Computed values

| compound | symmetry | method | result |
|---|---|---|---|
| PuIr3B2 | P6/mmm | r2SCAN | unscreened intraband plasma energy 3.43 eV; smallest eigenvalue of the unscreened plasma frequency tensor 3.35 eV; lowest plasmon energy ħω_pl 15.91 eV; solar absorptance of an opaque sample 49 %; fraction of daylight transmitted by a 10-nm-thick film 27 %; energy width ΔE of the hyperbolic window 0.00 eV |
| Pt2Cu5Zn | Pbam | r2SCAN | unscreened intraband plasma energy 5.93 eV; smallest eigenvalue of the unscreened plasma frequency tensor 5.84 eV; plasmonic FOM (−Re ε/Im ε) at 633 nm 0.67; solar absorptance of an opaque sample 32 %; fraction of daylight transmitted by a 10-nm-thick film 26 %; energy width ΔE of the hyperbolic window 0.00 eV |
| Ta3Al | Pm-3n | r2SCAN | unscreened intraband plasma energy 4.60 eV; lowest plasmon energy ħω_pl 19.71 eV; solar absorptance of an opaque sample 39 %; fraction of daylight transmitted by a 10-nm-thick film 16 %; average imaginary part of the interband relative permittivity (800–2500 nm) 34 |
| LaRhGeO | P4/nmm | r2SCAN | unscreened intraband plasma energy 2.63 eV; smallest eigenvalue of the unscreened plasma frequency tensor 1.00 eV; lowest plasmon energy ħω_pl 0.72 eV; extent of the optically clear region above the plasmon energy 0.11 eV; solar absorptance of an opaque sample 58 %; fraction of daylight transmitted by a 10-nm-thick film 29 % |
| Pt5Cu2Sn | Pbam | r2SCAN | unscreened intraband plasma energy 4.02 eV; smallest eigenvalue of the unscreened plasma frequency tensor 3.60 eV; lowest plasmon energy ħω_pl 20.29 eV; plasmonic FOM (−Re ε/Im ε) at 633 nm 0.59; solar absorptance of an opaque sample 32 %; fraction of daylight transmitted by a 10-nm-thick film 23 % |
| LuAgPb | P-62m | r2SCAN | unscreened intraband plasma energy 1.67 eV; smallest eigenvalue of the unscreened plasma frequency tensor 1.36 eV; lowest plasmon energy ħω_pl 13.26 eV; solar absorptance of an opaque sample 47 %; fraction of daylight transmitted by a 10-nm-thick film 18 %; energy width ΔE of the hyperbolic window 0.00 eV |
| YbCd3O4 | Cmmm | r2SCAN | unscreened intraband plasma energy 2.36 eV; smallest eigenvalue of the unscreened plasma frequency tensor 2.14 eV; lowest plasmon energy ħω_pl 1.36 eV; extent of the optically clear region above the plasmon energy 2.36 eV; solar absorptance of an opaque sample 76 %; fraction of daylight transmitted by a 10-nm-thick film 93 % |
| LiZrSe2 | P-3m1 | r2SCAN | unscreened intraband plasma energy 4.01 eV; smallest eigenvalue of the unscreened plasma frequency tensor 1.69 eV; lowest plasmon energy ħω_pl 1.59 eV; onset of interband transitions 0.58 eV; extent of the optically clear region above the plasmon energy 0.28 eV; solar absorptance of an opaque sample 62 % |
| Ca5Ir2Bi | I4/mcm | r2SCAN | unscreened intraband plasma energy 2.24 eV; smallest eigenvalue of the unscreened plasma frequency tensor 1.87 eV; lowest plasmon energy ħω_pl 11.00 eV; solar absorptance of an opaque sample 56 %; fraction of daylight transmitted by a 10-nm-thick film 41 %; energy width ΔE of the hyperbolic window 0.00 eV |
| ScTaGa | P4/nmm | r2SCAN | unscreened intraband plasma energy 3.66 eV; smallest eigenvalue of the unscreened plasma frequency tensor 0.92 eV; lowest plasmon energy ħω_pl 16.70 eV; plasmonic FOM (−Re ε/Im ε) at 633 nm 0.22; solar absorptance of an opaque sample 43 %; fraction of daylight transmitted by a 10-nm-thick film 24 % |
| BaScB12 | Fm-3m | r2SCAN | unscreened intraband plasma energy 3.25 eV; lowest plasmon energy ħω_pl 1.17 eV; onset of interband transitions 0.41 eV; extent of the optically clear region above the plasmon energy 0.00 eV; solar absorptance of an opaque sample 66 %; fraction of daylight transmitted by a 10-nm-thick film 45 % |
| YMg3Ni | P2_1/m | r2SCAN | unscreened intraband plasma energy 3.47 eV; smallest eigenvalue of the unscreened plasma frequency tensor 3.02 eV; lowest plasmon energy ħω_pl 11.93 eV; plasmonic FOM (−Re ε/Im ε) at 633 nm 0.45; solar absorptance of an opaque sample 33 %; fraction of daylight transmitted by a 10-nm-thick film 23 % |
| WNiRh2 | Pmmn | r2SCAN | unscreened intraband plasma energy 3.55 eV; smallest eigenvalue of the unscreened plasma frequency tensor 2.95 eV; lowest plasmon energy ħω_pl 10.18 eV; solar absorptance of an opaque sample 37 %; fraction of daylight transmitted by a 10-nm-thick film 10 %; energy width ΔE of the hyperbolic window 0.00 eV |
| CaYAg2Ga4 | Amm2 | r2SCAN | unscreened intraband plasma energy 3.79 eV; smallest eigenvalue of the unscreened plasma frequency tensor 3.50 eV; lowest plasmon energy ħω_pl 13.36 eV; plasmonic FOM (−Re ε/Im ε) at 633 nm 0.15; solar absorptance of an opaque sample 40 %; fraction of daylight transmitted by a 10-nm-thick film 24 % |
| Sc3RhIn3Si2 | P-62m | r2SCAN | unscreened intraband plasma energy 2.81 eV; lowest plasmon energy ħω_pl 14.14 eV; solar absorptance of an opaque sample 50 %; fraction of daylight transmitted by a 10-nm-thick film 22 %; energy width ΔE of the hyperbolic window 0.00 eV; average imaginary part of the interband relative permittivity (800–2500 nm) 17 |
| CuSn2 | I4/mcm | r2SCAN | unscreened intraband plasma energy 7.81 eV; smallest eigenvalue of the unscreened plasma frequency tensor 7.67 eV; lowest plasmon energy ħω_pl 13.63 eV; plasmonic FOM (−Re ε/Im ε) at 633 nm 1.0; solar absorptance of an opaque sample 18 %; fraction of daylight transmitted by a 10-nm-thick film 11 % |
| Hf3GeP2 | Immm | r2SCAN | unscreened intraband plasma energy 5.31 eV; smallest eigenvalue of the unscreened plasma frequency tensor 4.65 eV; lowest plasmon energy ħω_pl 19.30 eV; solar absorptance of an opaque sample 46 %; fraction of daylight transmitted by a 10-nm-thick film 31 %; energy width ΔE of the hyperbolic window 0.00 eV |
| SrFeAl9 | P6_3/mmc | r2SCAN | unscreened intraband plasma energy 3.94 eV; smallest eigenvalue of the unscreened plasma frequency tensor 3.84 eV; lowest plasmon energy ħω_pl 14.83 eV; plasmonic FOM (−Re ε/Im ε) at 633 nm 0.14; solar absorptance of an opaque sample 36 %; fraction of daylight transmitted by a 10-nm-thick film 14 % |
| MgZrTi2 | P4mm | r2SCAN | unscreened intraband plasma energy 2.71 eV; smallest eigenvalue of the unscreened plasma frequency tensor 2.52 eV; lowest plasmon energy ħω_pl 15.64 eV; plasmonic FOM (−Re ε/Im ε) at 633 nm 0.30; solar absorptance of an opaque sample 37 %; fraction of daylight transmitted by a 10-nm-thick film 19 % |
| In2Nb3Se4S2 | P-6m2 | r2SCAN+rVV10 | unscreened intraband plasma energy 2.02 eV; smallest eigenvalue of the unscreened plasma frequency tensor 1.12 eV; lowest plasmon energy ħω_pl 19.61 eV; solar absorptance of an opaque sample 60 %; fraction of daylight transmitted by a 10-nm-thick film 32 %; energy width ΔE of the hyperbolic window 0.00 eV |
| In2Sn2Bi3 | Cmmm | r2SCAN+rVV10 | unscreened intraband plasma energy 7.87 eV; smallest eigenvalue of the unscreened plasma frequency tensor 7.64 eV; lowest plasmon energy ħω_pl 12.84 eV; plasmonic FOM (−Re ε/Im ε) at 633 nm 1.9; solar absorptance of an opaque sample 14 %; fraction of daylight transmitted by a 10-nm-thick film 17 % |
| Zr6RhZn | R-3 | r2SCAN | unscreened intraband plasma energy 3.25 eV; lowest plasmon energy ħω_pl 15.71 eV; plasmonic FOM (−Re ε/Im ε) at 633 nm 0.39; solar absorptance of an opaque sample 35 %; fraction of daylight transmitted by a 10-nm-thick film 19 %; energy width ΔE of the hyperbolic window 0.00 eV |
| La2AlSi2 | P4/mbm | r2SCAN | unscreened intraband plasma energy 3.15 eV; smallest eigenvalue of the unscreened plasma frequency tensor 2.98 eV; lowest plasmon energy ħω_pl 13.87 eV; solar absorptance of an opaque sample 45 %; fraction of daylight transmitted by a 10-nm-thick film 17 %; energy width ΔE of the hyperbolic window 0.00 eV |
| Ti2FeNi | P4/mmm | r2SCAN | unscreened intraband plasma energy 5.33 eV; smallest eigenvalue of the unscreened plasma frequency tensor 5.21 eV; lowest plasmon energy ħω_pl 15.47 eV; solar absorptance of an opaque sample 44 %; fraction of daylight transmitted by a 10-nm-thick film 24 %; energy width ΔE of the hyperbolic window 0.00 eV |